DFT results

r2SCAN predicts that tetragonal Mg2Co2P (space group P4/mbm, tetragonal) has a density of states at the Fermi energy of 0.25 per eV per atom.
r²SCAN+rVV10 predicts that monoclinic Tl3Sc2InTe6 (space group C2/m, monoclinic) has a density of states at the Fermi energy of 0.16 per eV per atom.
r2SCAN gives RuIrGaSi (space group F-43m) a density of states at the Fermi energy of 0.14 per eV per atom.
r2SCAN predicts that monoclinic Ba2Pd6CuGe (space group C2/m, monoclinic) has a density of states at the Fermi energy of 0.33 per eV per atom.